{"compound": "GdBiO3", "space_group": "Cm", "system": "N substituting for O (site 4 of 4), 8.33% N", "method": "DFT (PBEsol)", "a-axis length [angstrom]": 8.774, "b-axis length [angstrom]": 8.628, "lattice constant c [angstrom]": 4.264, "average of the 3 shortest interatomic distances from the doping site [angstrom]": 2.299, "volume change per atom [%]": -4.578}
{"compound": "(110)-oriented Sn2InAg surface", "space_group": "P4/mmm, #123", "system": "11.7 Å thin film", "method": "DFT (r2SCAN)", "average DOS within approximately ±0.2 eV of the Fermi level [states/eV per atom]": 0.431}
{"compound": "CuAu3", "space_group": "Pm-3m, #221", "system": "substitutional cadmium on the copper site, 1/8 substitution", "method": "DFT (r2SCAN)", "average DOS within approximately ±0.4 eV of the Fermi level [states/eV per atom]": 0.287}
{"compound": "LaFeCoB2", "space_group": "I-4m2", "method": "OFR2", "remark": "doubtful: it includes the strain energy of another functional's geometry", "E_f [eV/atom]": -0.47}
{"compound": "Cu4Sr3BaO6", "space_group": "P1, #1", "method": "DFT (r2SCAN)", "E_f [eV/atom]": -1.88}
{"compound": "GaCuPt2", "space_group": "I4/mmm, #139", "method": "DFT (r2SCAN)", "average DOS within approximately ±0.2 eV of the Fermi level [states/eV per atom]": 0.240, "⟨vF⟩ [10⁵ m/s]": 10.10}
{"compound": "Zr3WN6", "space_group": "Cmc21", "system": "V substituting for W, 1 in 4", "method": "DFT (PBEsol)", "substitution energy E_sub [eV]": 0.19}
{"compound": "BaCo2Ga5", "space_group": "Immm", "system": "(010) surface, 10.3 Å film", "method": "hybrid DFT (HSE06)", "calculated VBM–CBM gap [eV]": 0.00}
{"compound": "CsAlTe2", "space_group": "I4/mcm", "system": "(101) surface, 13.9 Å film", "method": "DFT (PBEsol)", "specific surface energy [J/m^2]": 0.28}
{"compound": "RuV11", "space_group": "C2/m, #12", "system": "substitutional tantalum on the vanadium site (site 3 of 5), 1/22 substitution", "method": "hybrid DFT (HSE06)", "substitution energy E_sub [eV]": 0.32}
{"compound": "(11-20)-oriented AlV2C surface", "space_group": "R3m, #160", "system": "5.8 Å thin film", "method": "DFT (PBEsol)", "calculated VBM–CBM gap [eV]": 0.00, "experimental value": "bulk AlV2C (MAX phase, P63/mmc): band gap 0 eV (a metal, no gap)"}
{"compound": "AuAg2In", "space_group": "I4/mmm", "system": "(100) surface, 8.2 Å film", "method": "DFT (r2SCAN)", "calculated VBM–CBM gap [eV]": 0.00}